| compound | system | functional | remark | ¹¹⁵In quadrupolar coupling constant C_Q [MHz] | quadrupole asymmetry parameter η |
|---|---|---|---|---|---|
| indium zinc oxide (amorphous, 2 In per 1 Zn) | In atom (bonded to 5 O; 3.79 Å from the defect) at interstitial H (charge -1; as a hydroxyl; nearest metals Zn at 2.5 Å, In at 2.5 Å, Zn at 2.5 Å, In at 2.9 Å and Zn at 3.1 Å) | DFT-r2SCAN | such values missed their lab check, which had only other elements; a learned potential made the glass; it may ionize in a larger cell; metals trap two of the electrons, and in HSE06 such forms are almost never as stable as charge +1 | 298 | 0.51 |